Simulation summary

Compound  Space group  System  Functional  Remark  Result
Ca2TiO4 (Ruddlesden-Popper)  -  (001) thin film, -2% biaxial epitaxial strain, Pbca symmetry, a ≤ b along the ideal Ruddlesden-Popper cell axes  DFT-LDA  not checked against measurements  lattice constant a 3.697 Å; b 3.697 Å; lattice constant c 11.963 Å; V_cell/Z 81.77 Å³; ⟨B–X–B⟩ angle (B = octahedral cation, X = bridging anion) 153.5 deg
beta-Si3N4  P63/m  vacancy of N, on the N site with 3 Si neighbours at a mean 1.73 Å, net spin 1 μB at charge +2 and 0 μB at charge +1  r²SCAN  one charge is never the lowest (negative U); one charge would lose its carrier to a band  ΔQ in the one-dimensional configuration coordinate diagram (+2/+1) 2.82 amu^½ Å; largest single-atom relaxation between charge states +2 and +1 0.28 Å
TiO2 in the rutile structure with Ti partially replaced by In and Mo (2 and 1, respectively, in 8 formula units)  -  stress-free orthorhombic cell (Imm2), most stable ordering examined  r2SCAN+rVV10  not checked against measurements  effective coordination number (ECoN) of Mo 4.2; largest deviation of Mo from its ideal lattice site 0.33 Å; average In bond length 2.134 Å; minimum bond length around In 2.114 Å; effective coordination number (ECoN) of In 6; largest deviation of In from its ideal lattice site 0.12 Å
gaseous MoCpCl  -  name: chloro(cyclopentadienyl)molybdenum  ωB97M-V//ωB97X-D3(BJ)  not checked against measurements  ionisation energy (vertical) 6.81 eV; IP_ad 6.64 eV; electron affinity at the fixed neutral geometry 0.85 eV; adiabatic electron affinity (AEA) 0.92 eV; vertical electron detachment energy of the anion 0.90 eV
ZrO2 (polar orthorhombic Pca2₁) doped with Y on 6.25% of the cation sublattice and charge-balanced by vacancies on 1.56% of O sites  -  (001) layer under equibiaxial strain of +2%, one Zr30Y2O63 special quasi-random cell, domain-wall-free switching through Pbcm with oxygen displaced across the cation layers  r2SCAN+rVV10  -  average anion displacement relative to the cations 0.750 Å; average dynamical charge per anion along the switching path -2.07 e
reaction of NH3* with Cl* to form NH2* and HCl* on Si-terminated C49-TiSi2(021) (cell with a < c < b)  -  -  rev-vdW-DF2  not checked against measurements  energy of reaction with all species adsorbed separately 0.62 eV
amorphous 1:3:2 indium-gallium-zinc oxide  -  O atom (bonded to 2 In and 1 Ga at 1.84 to 2.19 Å), quenched structure 1, no defects  LAK on r2SCAN geometries  such values missed their lab check; a learned potential made the glass  ¹⁷O quadrupole coupling C_Q (eQV_zz/h) 3.49 MHz
wurtzite CdS  No. 186  iron interstitial  DD-RSH-CAM  a lower state may be missing; a charge may not be stable; the guest may have taken a host atom's site; a further charge may be stable; this method missed its lab check  most positive stable charge state 3 e
c-Si  -  native silicon interstitial paired with substitutional boron, spin-1/2 center with charge 0, near-Cs symmetry  DD-PBE0 on HSE06 geometries  this charge is never the stable one  total spin population on the B atoms 0.32 electrons; total spin population on the Si atoms 0.68 electrons
clean Cu(111)  -  Cl atom (bonded to 3 Cu of the surface; one of 3 alike) of reacted SnCl4 (split into Cl2Sn (on Cu) and 2 × Cl (on Cu)), surface coverage 1.14 nm⁻²  r2SCAN on r2SCAN+rVV10 geometries  other products may be lower  ground-state q_Bader(Cl) -0.55 e; Bader charge of Cl with the core hole (hole charge included) -0.03 e; increase in the adsorbate's Bader electron population with the core hole (an overestimate of the charge transfer) 0.60; range of initial-state Cl 2p3/2 core-level shifts among like atoms (max − min) 0.28 eV
amorphous ternary oxide containing indium and zinc in a mole ratio of 2 to 1  -  O atom (bonded to 1 In and 3 Zn; 2.62 Å from the defect) at an O vacancy holding one H (charge -1; as H on metal; the missing O was bonded to 3 In and 1 Zn; nearest metals Zn at 1.8 Å, In at 1.8 Å, In at 2.2 Å, Zn at 2.9 Å and In at 3.2 Å)  HSE06 on r2SCAN geometries  such values missed their lab check; a learned potential made the glass; it may ionize in a larger cell; metals trap two of the electrons, and in HSE06 such forms are almost never as stable as charge +1; the sign means little, as η is near 1  ¹⁷O quadrupole coupling C_Q (eQV_zz/h) -2.10 MHz
amorphous ternary oxide containing indium and zinc in a mole ratio of 5 to 1  -  O atom (bonded to 4 In; 3.23 Å from the defect) at interstitial H (charge +1; as a hydroxyl; nearest metals In at 2.4 Å, Zn at 2.5 Å, In at 2.6 Å, Zn at 2.9 Å and In at 3.2 Å)  HSE06 on r2SCAN geometries  such values missed their lab check; a learned potential made the glass  ¹⁷O quadrupole coupling C_Q (eQV_zz/h) 1.35 MHz
amorphous HfO2 with 6.7 OH per nm²  -  methanethiol adsorbed, 1.19 nm² cell  transition-state theory on rev-vdW-DF2//r2SCAN+rVV10  not checked against measurements; one patch of a glass that a learned potential made  Arrhenius activation energy Ea,des for desorption of the intact molecule, T = 250 °C 0.64 eV; log10 of the rate coefficient for molecular desorption in s⁻¹ at 150 °C 8.8; log10 of the rate coefficient for molecular desorption in s⁻¹ at 250 °C 10.2; log10 of the rate coefficient for molecular desorption in s⁻¹ at 350 °C 11.2; log10 of the rate coefficient for molecular desorption in s⁻¹ at 450 °C 11.9
charge-compensated La/Al co-doped polar orthorhombic Hf0.5Zr0.5O2 (Pca2_1) with La on 3.12% and Al on 3.12% of cation sites and vacancies on 1.56% of O sites  -  cell and ions relaxed to zero stress, single Hf15Zr15LaAlO63 SQS cell  r²SCAN  not checked against measurements  bulk modulus (Voigt–Reuss–Hill average) 194 GPa; modulus of rigidity (Hill average) 104 GPa
hafnium zirconium oxide (HfZrO4)  No. 7  titanium-for-hafnium substitution, polar orthorhombic phase, Hf and Zr in alternate (001) planes, charge +1, spin 1/2, about C1 symmetry, nucleus: Zr with 7 O at 2.03 to 2.29 Å, 2.29 Å from the atom with the most spin  PBEsol on HSE06 geometries  hardly checked against measurements for such a metal; a lower, rearranged state exists; the isotropic part is numerically unsure by about 3 MHz; the isotropic part lacks core polarization  isotropic hyperfine parameter a for zirconium-91 3.42 MHz
Si substituting for Sc at the Σ11 (113)[1-10] symmetric tilt grain boundary in L12 Al3Sc  -  1.81 solute atoms per nm²  PBEsol + Landauer transport  the same calculation in r2SCAN missed its lab check on pure metals' clean boundaries; the solute changed the boundary's structure; may not be converged  ΔγGB (specific resistance change from the clean GB) -0.24 fΩ m²; area-normalized resistance 1.47 fΩ m²; average reflection probability R 45.9 %; Landauer conductance per unit area 0.3116 ×10¹⁵ S/m²
CH3N(CH3)CH2CHN(CH3)CH3 adsorbed on Si-terminated NiSi2(111)  -  -  rev-vdW-DF2  -  closest C(ads)–Si(surf) contact 2.02 Å; closest N(ads)–Si(surf) contact 2.07 Å; maximum C-N bond length within the adsorbate 1.51 Å; C–C bond length in the adsorbate 1.55 Å
NMe3 adsorbed on α-quartz SiO2(0001) with 9.7 geminal silanols per nm²  -  molecular adsorption, coverage 0.70 nm⁻²  r2SCAN+rVV10  -  deformation energy of the surface 0.63 eV; distortion energy of the adsorbate, E_dist,ads 0.02 eV; interaction energy between the distorted adsorbate and distorted surface -1.42 eV; change in nonlocal dispersion energy on adsorption -0.22 eV
a-InGaZnO4 obtained at a quenching rate of 270 K ps⁻¹  -  O atom (neighbours Ga at 1.96 Å (which has 4 O), Zn at 2.04 Å (4 O), Zn at 2.05 Å (4 O), In at 2.12 Å (5 O); 2.32 Å from the defect) at an O vacancy (charge +2; the missing O was bonded to 2 In and 1 Zn; nearest metals Zn at 2.0 Å, In at 2.5 Å, In at 2.6 Å, Zn at 2.8 Å and Zn at 3.0 Å)  r²SCAN  not checked against measurements; a learned potential made the glass; includes a lasting rearrangement of the glass; without the cell's charged background, about 0.2 eV higher per unit of positive charge; with the core hole its sign may differ  initial-state ΔBE(O 1s) vs. the O mean in the defect-free film 0.88 eV; initial-state ΔBE(O 1s) vs. the same atom without the defect 0.73 eV
Br-covered Al3Ta(110) surface with Al termination (atomic Br adlayer)  -  slab area 1.4 × 10⁻¹⁴ cm² per cell  rev-vdW-DF2  not checked against measurements; lies above a mixture of thinner and denser layers in rev-vdW-DF2  average formation energy per adsorbate at a coverage of 5.7 nm⁻², relative to gas-phase Br2 -1.90 eV
near-interface As dangling bond backed by Al, Ga and In (one each) in an Al2O3 on As-terminated In0.5Ga0.5As(001) stack  -  0.8 Å inside In0.5Ga0.5As from interface 2, where its bottom As-terminated (001) surface meets Al2O3  r²SCAN  one site in one model; the defect moves or rebonds away from this site; the same calculation in HSE06 failed its lab check on Si and SiC  trap energy ET − EV for the +1/-1 transition, with respect to the In0.5Ga0.5As valence band 0.18 eV
2H-WS2  No. 194  magnesium interstitial  DD-RSH-CAM  a lower state may be missing; a less sure level; may be too deep; a charge may not be stable; this method missed its lab check  (+2/+1) double donor level above the valence band 1.07 eV; (+2/+1) double donor level below the conduction band 0.55 eV; (+1/0) donor level above the valence band 1.29 eV; (+1/0) donor level below the conduction band 0.32 eV
bare Al(111)  -  O atom (bonded to C, and to Al of the surface) of intact adsorbed acetic acid, coverage 0.91 per nm²  RPBE ΔSCF on r2SCAN+rVV10 geometries  not checked against measurements  O 1s core-electron binding energy shift (ΔCEBE) relative to O bound to C in an isolated AcOH molecule once the adsorbate-free substrate's work function is added -3.07 eV
gas-phase dissociation BBr3(thf) → BBr3 + THF  -  thf: tetrahydrofuran  B2GP-PLYP-D3(BJ)//ωB97X-D3(BJ)  not checked against measurements  D_0 0.85 eV
conversion of surface-bound cyclo[C(CHCH3)CHCHCHCHCH] to cyclo[C(CHCH2)CHCHCHCHCH] by O adatoms, with OH* as co-product, on Mo(321)  -  -  harmonic transition-state theory on r2SCAN+rVV10//rev-vdW-DF2  the same calculation in rev-vdW-DF2 missed its lab check on barriers  lg(kf/s⁻¹) at 200 °C, site-normalised, unit coverages -0.5; lg(kf/s⁻¹) at 300 °C, site-normalised, unit coverages 1.7; lg(kf/s⁻¹) at 400 °C, site-normalised, unit coverages 3.3; log10 of the reverse reaction rate per site in s⁻¹ at unit coverages and 300 °C 4.0
amorphous 3:1:2 indium-gallium-zinc oxide  -  O atom (bonded to 2 In, 1 Ga and 1 Zn at 1.88 to 2.39 Å), quenched structure 5, no defects  r2SCAN with semicore states  such values missed their lab check; a learned potential made the glass  ¹⁷O quadrupole coupling C_Q (eQV_zz/h) 3.68 MHz
pair of neutral Rb and Hf atoms in vacuum  -  lowest electronic state found, relative to the separated-atom limit  scalar-relativistic LDA  not checked against measurements; lacks spin-orbit coupling, which matters here  interatomic potential energy U(r) at r = 1.8 Å 8.844 eV; interatomic potential energy U(r) at r = 2 Å 3.905 eV; interatomic potential energy U(r) at r = 2.2 Å 1.634 eV; interatomic potential energy U(r) at r = 2.4 Å 0.546 eV; interatomic potential energy U(r) at r = 2.6 Å -0.026 eV; interatomic potential energy U(r) at r = 2.8 Å -0.338 eV
surface reaction SiHF_ads → SiH_ads + F_ads on single-crystal Ir(111)  -  -  optB88-vdW//rev-vdW-DF2  not checked against measurements  energy of reaction with all species adsorbed separately 1.14 eV
ZrO2 + 6.25 at.% Al (cation basis), orthorhombic Pbca, antipolar, with 1.56% of O sites empty to balance the dopant charge  -  epitaxially strained to the (001) plane of the polar phase at -1% biaxial strain, in its own lowest-energy orientation, single Zr30Al2O63 SQS  r2SCAN+rVV10  -  cell volume divided by the number of cation sites 33.10 Å³; average in-plane stress (positive = tensile, negative = compressive) -2.3 GPa
near-interface Si dangling-bond defect (three C neighbors) in the polar-face SiO2/4H-SiC stack after substitution of N for the undercoordinated atom  -  at a depth of 0.8 Å in 4H-SiC, measured from interface 1 between its Si face (0001) and SiO2  HISS  one site in one model; shallow levels aren't counted  favoured charge state with the Fermi energy at the 4H-SiC VBM 1 e; defect charge state with the Fermi level at the conduction band edge of 4H-SiC -1 e
Zn/Hf co-substituted wurtzite AlN with cation-site fractions of 16.7% Zn and 16.7% Hf  -  cell and ions relaxed to zero stress, single Al32Zn8Hf8N48 SQS cell  GGA-PBEsol  not checked against measurements  a 3.219 Å; c 5.054 Å
the gas-phase dissociation Se(SiMe3)Cl⁻ → SeCl + SiMe3⁻  -  -  ωB97M-V//ωB97X-D3(BJ)  not checked against measurements  E_diss at 0 K 4.25 eV